DFT results

Formula	Space group	System	Functional	Result	lab value
Na2CaTeBr2	I4/mmm	-	r²SCAN+rVV10 with independent particles and HSE06's gap	IPA optical dielectric constant 3.83; Abbe number 14.5; polarization-dependent absorption edge shift 1.18 eV; theoretical maximum solar cell efficiency for a film 500 nm thick 2.8 %; α(589 nm) 0.00 per μm	-
CaSnSiS4	Pnma	-	r²SCAN+rVV10 with independent particles and HSE06's gap	IPA optical dielectric constant 5.97; polarization-dependent absorption edge shift 0.21 eV; theoretical maximum solar cell efficiency for a film 500 nm thick 5.0 %	-
Hg3Ta2O2F8	P21/c	-	r²SCAN+rVV10 with independent particles and HSE06's gap	IPA optical dielectric constant 4.01; Abbe number 6.0; polarization-dependent absorption edge shift 1.48 eV; theoretical maximum solar cell efficiency for a film 500 nm thick 6.5 %; α(589 nm) 0.00 per μm	-
Sn3S2Br2	C2/m	-	r²SCAN+rVV10 with independent particles and HSE06's gap	IPA optical dielectric constant 8.58; polarization-dependent absorption edge shift 0.43 eV; theoretical maximum solar cell efficiency for a film 500 nm thick 18.4 %; α(589 nm) 2.90 per μm	-
Sr4Al6O12Te sodalite	-	-	r²SCAN with independent particles and HSE06's gap	IPA optical dielectric constant 2.96; Abbe number 21.5; polarization-dependent absorption edge shift 0.00 eV; α(589 nm) 0.00 per μm	-
Ge6SiAs4	Cm	-	r²SCAN+rVV10 with independent particles and HSE06's gap	IPA optical dielectric constant 14.30; polarization-dependent absorption edge shift 0.27 eV; theoretical maximum solar cell efficiency for a film 30 nm thick 6.8 %; α(589 nm) 18.17 per μm	-
rhombohedral germanium monotelluride	-	-	r²SCAN with independent particles and optB86b-vdW's gap	IPA optical dielectric constant 40.12; polarization-dependent absorption edge shift 0.16 eV	electronic permittivity = 36 (295 K)
rhombohedral BaTiO3	R3m	-	r²SCAN+rVV10 with independent particles and HSE06's gap	IPA optical dielectric constant 4.97; Abbe number 22.0; polarization-dependent absorption edge shift 0.04 eV; theoretical maximum solar cell efficiency for a film 500 nm thick 0.0 %; α(589 nm) 0.00 per μm	BaTiO3 (P4mm): electronic permittivity = 5.76 (square of refractive index)
beta-GaSe	P63/mmc	-	r²SCAN with independent particles and vdW-DF-cx's gap	IPA optical dielectric constant 8.89; polarization-dependent absorption edge shift 1.21 eV	electronic permittivity = 5.76 (hexagonal, along c)
LiB5C	P212121	-	an independent-particle absorption spectrum (r²SCAN+rVV10, shifted to HSE06's gap)	IPA optical dielectric constant 5.90; Δn(ω→0) in the IPA 0.078; independent-particle refractive index in the long-wavelength limit 2.43; polarization-dependent absorption edge shift 1.29 eV; calculated absorption onset relative to the band gap 0.84 eV	-
zircon-type lutetium orthophosphate	I41/amd	gap: HSE06, wavelength: 589, thickness: 500	r²SCAN with independent particles and HSE06's gap	IPA optical dielectric constant 3.10	-
TlYTe2	R-3m	gap: own, wavelength: 2000, thickness: 500	r²SCAN+rVV10 with independent particles and r²SCAN+rVV10's gap	IPA optical dielectric constant 9.31	-
Mg3MoO6	R3	gap: HSE06, wavelength: 589, thickness: 500	r²SCAN with independent particles and HSE06's gap	IPA optical dielectric constant 4.48	-
BiSCl	Pnma	-	r²SCAN+rVV10 with independent particles and r²SCAN+rVV10's gap	IPA optical dielectric constant 7.54; polarization-dependent absorption edge shift 0.20 eV	-
BaGeN2	Cmce	-	r²SCAN with independent particles and HSE06's gap	IPA optical dielectric constant 5.08; Abbe number 21.2; polarization-dependent absorption edge shift 0.28 eV; α(589 nm) 0.00 per μm	-
CuP4S3Br	P-1	-	r²SCAN+rVV10 with independent particles and HSE06's gap	IPA optical dielectric constant 5.89; Abbe number 12.5; polarization-dependent absorption edge shift 0.13 eV; theoretical maximum solar cell efficiency for a film 500 nm thick 3.0 %; α(589 nm) 0.00 per μm	-
rhodium orthovanadate (RhVO4)	I41md	gap: own, wavelength: 589, thickness: 500	r²SCAN with independent particles and r²SCAN's gap	IPA optical dielectric constant 16.67	-
ThBr2Cl2	C2/m	-	r²SCAN+rVV10 with independent particles and HSE06's gap	IPA optical dielectric constant 3.53; Abbe number 28.3; polarization-dependent absorption edge shift 0.19 eV; α(589 nm) 0.00 per μm	-
K2NiF4-type dibarium stannate	-	-	r²SCAN+rVV10 with independent particles and HSE06's gap	IPA optical dielectric constant 3.80; Abbe number 37.4; polarization-dependent absorption edge shift 0.00 eV; α(589 nm) 0.00 per μm	-
LiAlSn2As4	I-4	-	r²SCAN+rVV10 with independent particles and HSE06's gap	IPA optical dielectric constant 10.29; polarization-dependent absorption edge shift 0.06 eV; α(589 nm) 7.03 per μm	-
Hg3TiMoO2F8	P1	-	r²SCAN with independent particles and HSE06's gap	IPA optical dielectric constant 3.84; Abbe number 8.8; polarization-dependent absorption edge shift 0.09 eV; α(589 nm) 0.00 per μm	-
Nb3TeCl7	P-3m1	-	r²SCAN+rVV10 with independent particles and HSE06's gap	IPA optical dielectric constant 6.65; polarization-dependent absorption edge shift 0.09 eV; theoretical maximum solar cell efficiency for a film 500 nm thick 23.6 %; α(589 nm) 0.24 per μm	-
InGaS2	R3m	-	r²SCAN with independent particles and rev-vdW-DF2's gap	IPA optical dielectric constant 7.86; polarization-dependent absorption edge shift 1.13 eV	-
Cd3W4Se8Br6	P312	-	r²SCAN+rVV10 with independent particles and HSE06's gap	IPA optical dielectric constant 7.64; polarization-dependent absorption edge shift 0.66 eV; theoretical maximum solar cell efficiency for a film 500 nm thick 24.8 %; α(589 nm) 8.14 per μm	-
NaGe2N3	Cmc21	-	an independent-particle absorption spectrum (r²SCAN, shifted to HSE06's gap)	IPA optical dielectric constant 4.34; Abbe number 29.5; polarization-dependent absorption edge shift 0.42 eV; calculated absorption onset relative to the band gap 0.19 eV	-
indium(II) telluride (InTe)	P63/mmc	-	r²SCAN+rVV10 with independent particles and HSE06's gap	IPA optical dielectric constant 9.20; polarization-dependent absorption edge shift 1.14 eV; theoretical maximum solar cell efficiency for a film 500 nm thick 22.7 %; α(589 nm) 2.78 per μm	-
dirubidium peroxide (Rb2O2)	Immm	-	r²SCAN+rVV10 with independent particles and HSE06's gap	IPA optical dielectric constant 2.62; Abbe number 33.1; polarization-dependent absorption edge shift 0.58 eV; α(589 nm) 0.00 per μm	-
GaSn2Br5	Pbcn	-	r²SCAN+rVV10 with independent particles and HSE06's gap	IPA optical dielectric constant 5.97; Abbe number 9.7; polarization-dependent absorption edge shift 0.20 eV; theoretical maximum solar cell efficiency for a film 500 nm thick 2.6 %; α(589 nm) 0.00 per μm	-
Si2SBr2	Cmcm	-	an independent-particle absorption spectrum (r²SCAN+rVV10, shifted to HSE06's gap)	IPA optical dielectric constant 4.70; calculated absorption onset relative to the band gap 0.10 eV	-
As2P2S4	C2/c	-	r²SCAN with independent particles and HSE06's gap	IPA optical dielectric constant 5.76; Abbe number 10.9; polarization-dependent absorption edge shift 0.18 eV; theoretical maximum solar cell efficiency for a film 500 nm thick 4.7 %; α(589 nm) 0.00 per μm	-
In2TeCl6	Fm-3m	gap: HSE06, wavelength: 589, thickness: 500	r²SCAN+rVV10 with independent particles and HSE06's gap	IPA optical dielectric constant 5.16	-
NbS2ICl	P-1	gap: HSE06, wavelength: 1550, thickness: 500	r²SCAN with independent particles and HSE06's gap	IPA optical dielectric constant 6.35	-